Computed values

| formula | case | method | remark | valence-band-edge shift from the wurtzite phase, referenced to the anions [eV] | shift of the conduction band minimum from its wurtzite-phase value, referenced to the anions [eV] |
|---|---|---|---|---|---|
| 50 cation% Sc-doped layered hexagonal GaN (buckling suppressed, dopants filling complete columns parallel to c) | stress-free, Ga24Sc24N48 cell | HSE06 on r2SCAN+rVV10 geometries | not checked against measurements | 1.00 | -0.45 |